Computed values

Within r2SCAN+SOC, SiW (No. 129) is found to have a volume of 14.0 Å³/atom.